Simulation summary

Task: estimate the G0W0@r²SCAN (with r²SCAN's spin-orbit coupling added) result for rhombohedral BiGeTe3 [R-3, rhombohedral].
Answer: calculated direct QP gap (G₀W₀+SOC) 0.50 eV and calculated energy difference between the lowest direct and fundamental quasiparticle gaps (G₀W₀ including spin–orbit coupling) 0.00 eV

Task: estimate the r2SCAN result for Pb5Bi2S8 [P-3m1].
Answer: mass density 7.06 g/cm3, energy relative to the most stable decomposition products 15 meV per atom and cohesive energy of the solid 3.39 eV/atom

Task: estimate the HSE06 result for orthorhombic AgGaO2 [Pna21, orthorhombic].
Answer: calculated lowest direct bandgap 1.94 eV
Experimentally, it has a band gap of 2.18 eV (β, cristobalite structure).

Task: estimate the r2SCAN result for hexagonal Lu3In [P63/mmc, hexagonal].
Answer: E_form -0.30 eV/atom

Task: estimate the HSEsol result for cubic CuSc16Ge7Se32 [P-43m, cubic].
Answer: E_form -1.40 eV/atom

Task: estimate the r2SCAN result for orthorhombic Al2CTe [Pna21, orthorhombic].
Answer: mass density 4.31 g/cm3, energy relative to the most stable decomposition products 71 meV per atom and cohesive energy of the solid 4.56 eV/atom

Q: What does HSE06 give for CaSO4 [I41/amd]?
A: The calculated band gap is 8.03 eV.

Q: What does r2SCAN give for NdOs2GeC [Cmcm]?
A: The incompressibility is 200 GPa.

Task: estimate the r2SCAN result for LiHf3N4 [I4/mmm].
Answer: mass density 11.17 g/cm3, energy relative to the most stable decomposition products 13 meV per atom, cohesive energy of the solid 6.79 eV/atom and N(EF) 0.13 per eV per atom

Task: estimate the r2SCAN result for a neutral Al vacancy in InAlSe3 [P61].
Answer: change in total cell magnetization due to one vacancy 1 μ_B

Q: What does r2SCAN give for trigonal Li3YPt2 [P-3m1, trigonal]?
A: The incompressibility is 68 GPa.

Q: What does r²SCAN, against HSE06's band edges give for antisite Al on the Ga sublattice (Al(Ga)) in triclinic ordered Ga0.5Al1.5O3 [P-1, triclinic]?
A: The donor ionisation energy (EC − ED) is 5.08 eV and the depth of the defect's deepest level from the nearer band edge is 0.68 eV.

Q: What does r²SCAN+rVV10 give for orthorhombic BaIn2Se4 [Fddd, orthorhombic]?
A: The total magnetic moment per atom is 0.00 Bohr magnetons per atom.

Q: What does r²SCAN+U with independent particles and HSE06's gap, where absorption reaches 1 per μm give for pyrophanite (MnTiO3) [R-3, rhombohedral] (gap: HSE06, wavelength: 589, thickness: 500) (remark: by direct transitions alone, 0.06 eV above the indirect gap)?
A: The absorption onset (α = 1 μm⁻¹) is 3.64 eV.

Q: What does r2SCAN give for cubic Zr6Ru7Ga17 (100) [Fm-3m, cubic]?
A: The surface formation energy is 1.77 J m⁻².

Task: estimate the r²SCAN+rVV10 result for cubic perovskite ScRh3B (310).
Answer: surface formation energy 2.65 J m⁻²